| Formula | Case | Functional | Remark | Result |
|---|---|---|---|---|
| Si | N-H pair (N(Si)–H(i)), ground-state structure at each charge state q | HSE06 | - | P_min (q = 0), lowest principal value of the elastic dipole tensor P_ij (P > 0 for expansion) -16.5 eV; intermediate eigenvalue of the elastic dipole tensor in charge state 0 (positive for lattice expansion) -16.5 eV; largest principal value of the elastic dipole tensor in charge state 0 (positive for lattice expansion) 7.5 eV |
| clean tungsten (110) surface | reaction IiPr → C9H15N2* + H* (by C-H scission; IiPr = 1,3-diisopropylimidazol-2-ylidene), 1.13 nm² surface unit cell, gas-phase pressure of 10 Pa | transition-state theory on r2SCAN+rVV10 | this method missed its lab check on sticking probabilities; assumes that the H is carried off | log10 of the net turnover frequency in s⁻¹ at 150 °C, neglecting competing reactions 4.3; log10 of the net turnover frequency in s⁻¹ at 250 °C, neglecting competing reactions 4.3; log10 of the net turnover frequency in s⁻¹ at 350 °C, neglecting competing reactions 4.2; log10 of the net turnover frequency in s⁻¹ at 450 °C, neglecting competing reactions 4.2 |
| amorphous InGaZnO4 | O atom (neighbours In at 2.16 Å (which has 4 O), Zn at 2.16 Å (5 O), In at 2.17 Å (5 O), In at 2.37 Å (6 O); 2.69 Å from the defect) at an O vacancy holding one H (charge +1; as H on metal; the missing O was bonded to 3 In and 1 Zn; nearest metals Zn at 1.9 Å, In at 2.0 Å, In at 2.4 Å, In at 2.4 Å and Ga at 3.5 Å) | r2SCAN ΔSCF | not checked against measurements; a learned potential made the glass; without the cell's charged background, about 0.2 eV higher per unit of positive charge | O 1s XPS binding energy shift vs. the mean over O atoms in the defect-free film 0.17 eV |
| polar orthorhombic Hf0.5Zr0.5O2 (space group 29) with a cation-site Ti fraction of 6.25% | (001)-oriented film, ε = -1% (biaxial), one Hf15Zr15Ti2O64 special quasirandom structure, monodomain, x1 along the long cell axis, x3 along P referenced to fluorite | r2SCAN+rVV10 | not checked against measurements | stiffness tensor element c11 413 GPa; stiffness tensor element c22 403 GPa; stiffness tensor element c33 401 GPa; stiffness tensor element c23 136 GPa; stiffness tensor element c13 119 GPa; stiffness tensor element c12 168 GPa |
| reaction TaNBr* → TaN* + Br* on N-terminated ε-TaN(10-11) | - | harmonic transition-state theory on RPBE//rev-vdW-DF2 | - | log10(k_f/s⁻¹) at 200 °C 7.4; log10(k_f/s⁻¹) at 300 °C 8.2; log10(k_f/s⁻¹) at 400 °C 8.8; log10 of the reverse rate coefficient in s⁻¹ per surface site at 300 °C, for unit coverages of the reacting species 10.3 |
| GaN | W on the Ga site (W(Ga)) | HSE06 | spin-orbit coupling matters here, and is left out; less sure for a partly filled d or f shell; the host's gap may be too narrow | charge-state transition level (3+/2+) referenced to the VBM 1.47 eV; charge-state transition level (3+/2+) under the CBM 1.75 eV; charge-state transition level (2+/+) referenced to the VBM 1.92 eV; charge-state transition level (2+/+) under the CBM 1.29 eV |
| gaseous Zn(iBu) | name: isobutylzinc | ωB97M-V without VV10//ωB97X-D3(BJ) | - | permanent dipole moment 0.70 D |
| CH3C(CH2)NC* → CH3C(CH)NC* + H* on Ni(111) | - | optB88-vdW//rev-vdW-DF2 | the same calculation in rev-vdW-DF2 missed its lab check | E_TS − E_IS, with the adsorbed reactant as initial state 0.58 eV |